MgHgS2 [Cm] by PET-MAD-S 1.6 (machine-learned potential) -> formation energy from the elements -0.94 eV atom⁻¹
Ca2MgO3 [Immm] by r2SCAN+D3(BJ) -> formation energy from the elements -3.12 eV atom⁻¹
Li2CaAg2P2 [R-3m] by r2SCAN meta-GGA -> formation energy from the elements -0.70 eV atom⁻¹
MgBrAt [C2/m] by optPBE-vdW (remark: doubtful: it includes the strain energy of another functional's geometry) -> formation energy from the elements -1.44 eV atom⁻¹
Ir4SbAs3S4 [R3] by DFT (PBEsol) -> formation energy from the elements -0.61 eV atom⁻¹
Sc₄AsTe₃ [#139] by DFT (PBEsol) -> formation energy from the elements -1.23 eV atom⁻¹
BaPbCa₂SbBiS [#107] by rSCAN -> formation energy from the elements -1.18 eV atom⁻¹
TcRb₂Cl₂Br₄ [#139] by DFT-LDA -> formation energy from the elements -1.53 eV atom⁻¹
PbGaPtBaGe [#39] by TM (remark: doubtful: it includes the strain energy of another functional's geometry) -> formation energy from the elements -0.58 eV atom⁻¹
YInN2 [Pmmm] by r2SCAN meta-GGA -> formation energy from the elements -0.99 eV atom⁻¹
BeCd₅S₃Te₃ [#8] by rSCAN (remark: doubtful: it includes the strain energy of another functional's geometry) -> formation energy from the elements -0.66 eV atom⁻¹
Na₆TeSeH₂ [#225] by OFR2 -> formation energy from the elements -0.73 eV atom⁻¹